r2SCAN predicts that monoclinic La2RuAgZn (P2_1/m) has a nearest neighbours (Ru–Zn) of 2.55 Å, a nearest neighbours (Ag–Zn) of 2.67 Å and a nearest neighbours (La–Ru) of 2.77 Å.
r2SCAN gives tetragonal Y2TaRh4Ge3 (P-4m2) a field gradient Vzz (Y) of -2.26 ×10²¹ V/m², a field gradient's asymmetry (Y) of 0.69, a field gradient Vzz (Ta) of 7.79 ×10²¹ V/m², a field gradient's asymmetry (Ta) of 0.00, a quadrupole coupling size (Ta) of 597 MHz and a highest NQR line (Ta) of 128 MHz.
r2SCAN predicts that orthorhombic Tb2Ir3Ge5 (Ibam) has a mean Bader charge (Tb) of 1.68 e, a mean Bader charge (Ir) of -1.22 e and a mean Bader charge (Ge) of 0.06 e.
r2SCAN gives cubic MgPdSn (F-43m) an electrons per atom (filled shells, Pd 4d) of 9.5, a band centre from the Fermi level (filled shells, Pd 4d) of -3.45 eV, an electrons per atom (filled shells, Sn 5s) of 1.6, a band centre from the Fermi level (filled shells, Sn 5s) of -7.38 eV, an electrons per atom (filled shells, Sn 5p) of 3.2 and a band centre from the Fermi level (filled shells, Sn 5p) of -2.66 eV.